DFT results

crystal & system & functional & remark & partial charge of the attacked aluminum from Bader analysis [e] & net Bader charge on the departing O [e] & Bader charge on the attacking H atom of the molecule [e] & atoms-in-molecules (AIM) net charge of the transferred hydrogen [e] \\
\hline
Al₂O₃ with an amorphous structure & reaction Al-O + H2 → Al-H + H-O of one molecule with one Al-O bond, transition state for attack at the Al of one AlO5 unit, on a typical 1.79 Å bond whose leaving O is shared by 3 Al at 121° and 129° to it & r²SCAN+rVV10 & a learned potential made the glass; the attacked bond doesn't fully break; a higher saddle may lie on the way & 2.48 & -1.56 & -0.73 & 0.63 \\